PET-OMat-S (machine-learned potential) predicts that C2TaV [R-3m] has a cell volume per atom of 10.2 Å³ per atom.
GGA-PBE predicts that CsAg3O2 [P-3m1] has a cell volume per atom of 27.7 Å³ per atom.
PET-OMat-S (machine-learned potential) gives B4P3Sb [P-43m] (+3% biaxial strain in the (110) plane) a cell volume per atom of 13.9 Å³ per atom.
SevenNet-l3i5 (machine-learned potential) predicts that CoGePtSi [Pm] has a cell volume per atom of 14.2 Å³ per atom.